DFT results

subsurface interstitial Cl under the Ni-terminated δ-Ni2Si(100) surface, axes b < a < c, 1.9 Cl atoms/nm², most stable site 2.15 to 4.3 Å deep; rev-vdW-DF2 (remark: this method missed its lab check on pure metals; the clean slab may be magnetic; a whole plane shifted sideways, so it may depend on the slab's size; metastable, as a structure with a displaced host atom lies over 1 eV lower); absorption energy (Cl taken from gaseous HCl minus ½ H2, negative if exothermic) 6.10 eV
H_i in the subsurface of the TiN(100) face, 1.4 H atoms/nm², lowest-energy site within 2.15 Å below the surface; BEEF-vdW on rescaled rev-vdW-DF2 geometries (remark: the same calculation in rev-vdW-DF2 missed its lab check on pure metals); absorption energy (H taken from gaseous ½ H2, negative if exothermic) 2.08 eV
interstitial P beneath the N-terminated (10-11) surface of ε-TaN, 1.2 P atoms/nm², lowest-energy site 2.15–4.3 Å below the surface; rev-vdW-DF2 (remark: this method missed its lab check on pure metals; a host atom moved far off its site); absorption energy (P taken from gaseous PH3 minus 3/2 H2, negative if exothermic) 6.14 eV; energy relative to P on the surface 8.24 eV